Simulation summary

- adsorbed I atom on the Si-terminated (112) surface of tetragonal MoSi$_2$ carrying 1.8 preadsorbed C$_6$H$_6$ per nm², 1.65 nm² cell: rev-vdW-DF2 (remark: an adsorbed state may be short-lived) shortest bond from adsorbate I to surface Si 2.58 Å
- atomic I adsorbed on Si-terminated CoSi2(111) precovered with 3.4 acac per nm², 1.49 nm² cell, acac: acetylacetonate: rev-vdW-DF2 (remark: the surface itself rearranges; the layer has a lower arrangement that the search missed) shortest bond from adsorbate I to surface Si 2.68 Å